Calculated properties

LAK on r2SCAN geometries gives an H atom (neighbours In at 1.82 Å (which has 5 O), In at 2.16 Å (4 O); nearest O at 2.61 and 2.81 Å) at an O vacancy holding one H (charge -1; as H on metal; the missing O was bonded to 2 In and 1 Ga; nearest metals In at 1.9 Å, In at 2.5 Å, Ga at 3.1 Å, Ga at 3.7 Å and Ga at 3.8 Å) in amorphous InGaZnO4 (remark: such values missed their lab check, which had only other elements; a learned potential made the glass; it may ionize in a larger cell; metals trap two of the electrons, and in HSE06 such forms are almost never as stable as charge +1) a C_Q (e²qQ/h) of ²H of 0.062 MHz and a η_Q of 0.14.